Q: What does r2SCAN meta-GGA give for the (10-10) surface of Mg2Ga in P-62m (20.1 Å film)?
A: The avg. NN distance r_NN is 2.815 Å, the distance between the top and bottom atomic planes of the slab is 18.44 Å and the smallest interatomic separation is 2.742 Å.

Q: What does HISS give for the (101̄1) facet of hexagonal YNi₆Ge₆ (yttrium nickel germanide) in P6/mmm, No. 191 (11.5 Å slab)?
A: The computed electronic band gap is 0.00 eV.

Q: What does HSE06 hybrid DFT give for the neutral point defect V_Ti in tetragonal Ti₂Pt₉Zn intermetallic in P4/mmm, No. 123 (simulation box of 24 atoms)?
A: The density of states within about 0.4 eV of the Fermi energy is 0.568 states/eV per atom.

Task: estimate the DFT (PBEsol) result for rhombohedral Nb₆Ru₇ intermetallic in R3̄m, No. 166 (remark: without LO-TO splitting).
Answer: highest Γ-point phonon frequency 292 cm⁻¹

Task: estimate the MACE-MPA-0 (machine-learned potential) result for double perovskite Ba₂CdTeO₆ (110) (8.8 Å slab).
Answer: surface energy per unit area 0.91 J/m^2

Q: What does DFT (PBEsol) give for a neutral Ag-on-Ni antisite in AgNi2GaF8 in Cmmm (24-atom cell) (remark: doubtful: the moment doesn't fit the electron count, so bands are partly filled on this k-mesh)?
A: The total spin moment per cell is 5.989 μB and the maximum atom-resolved spin moment is 1.686 μB.

Task: estimate the r2SCAN meta-GGA result for the neutral point defect V_Se (site 5 of 7) in trigonal Cd₄Zn₄Se₇Te in P3m1, No. 156 (simulation box of 48 atoms).
Answer: total spin moment per cell 0.000 μB and maximum atom-resolved spin moment 0.000 μB

Task: estimate the AM05 result for MoPd2 in Immm.
Answer: density of states within about 0.4 eV of the Fermi energy 0.671 states/eV per atom